When the (310) surface of InGa2S4 (Imm2) is calculated with r2SCAN+rVV10, the surface energy is 0.8 J/m2.

We ran r²SCAN on lithium iron dioxide(10$\bar{1}$2) (P6$_3$mc) and found that its surface energy is 1.0 J/m2.